hybrid DFT (HSE06) gives MgPH [P2_1/m] a volume per atom of 17.4 Å³ per atom.